DFT results

When Ta on Hf's site next to Y on Hf's site in HfZrO4 [Pc] (polar orthorhombic phase, Hf and Zr in alternate (001) planes, charge +1, spin 1/2, about C1 symmetry, nucleus: Zr with 7 O at 2.04 to 2.26 Å, 3.13 Å from the atom with the most spin) is calculated with r2SCAN on HSE06 geometries (remark: a lower, rearranged state exists; the isotropic part is numerically unsure by about 3 MHz; the isotropic part lacks core polarization; in a test radical the isotropic part was over 25% off the all-electron value), the ⁹¹Zr isotropic hyperfine coupling constant is 4.31 MHz. When a nearest-neighbor H_{i}–Al_{Zr} pair in monoclinic zirconium dioxide [P21/c, no. 14] (charge -1, spin 1/2, about C1 symmetry, nucleus: Zr with 7 O at 2.03 to 2.31 Å, 3.92 Å from the atom with the most spin) is calculated with HSE06 (remark: hardly checked against measurements for such a metal; this charge is never the stable one; much of the isotropic part may be the PAW potential's error; the isotropic part is numerically unsure by about 3 MHz; the orbital term is left out, and may be large; the isotropic part lacks core polarization), the ⁹¹Zr isotropic hyperfine coupling constant is 6.16 MHz.